Calculated properties

r2SCAN+rVV10 run on Sb2Te3 (diantimony tritelluride) (space group C2/m) finished: calculated band-gap energy = 0.3 eV [expt.: Sb2Te3 (phase not stated): band gap 0.3 eV (approximate value, p-type)]
hybrid DFT (HSE06) run on Sc1.8Lu0.2Si2O7 (space group C2/m), random alloy finished: calculated band-gap energy = 6.4 eV
hybrid DFT (HSE06) run on Lu2Ru1.25Ti0.75O7 (space group Fd-3m), random alloy finished: calculated band-gap energy = 1.8 eV
hybrid DFT (HSE06) run on BAs0.108P0.892 (space group F-43m), random alloy finished: calculated band-gap energy = 1.9 eV
r2SCAN+U run on Sr3Fe3TaSi2O14 (space group P321) finished: calculated band-gap energy = 3.0 eV
hybrid DFT (HSE06) run on PbS0.257Te0.743 (space group Fm-3m), random alloy finished: calculated band-gap energy = 1.1 eV
hybrid DFT (HSE06) run on Ti0.375Al0.625N (space group P6_3mc), random alloy finished: calculated band-gap energy = 0.7 eV
r2SCAN+rVV10 run on SbSe4Te (space group P2/m) finished: calculated band-gap energy = 0.0 eV
hybrid DFT (HSE06) run on Po0.371Pt0.629S2 (space group P-3m1), random alloy finished: calculated band-gap energy = 1.4 eV
hybrid DFT (HSE06) run on CuRh0.267Al0.733O2 (space group R-3m), random alloy finished: calculated band-gap energy = 3.1 eV
DFT (r2SCAN) run on AlFe2O4 spinel (space group Fd-3m) finished: calculated band-gap energy = 0.0 eV
r2SCAN+rVV10 run on Ge3SeTe2 (space group P3m1) finished: calculated band-gap energy = 0.6 eV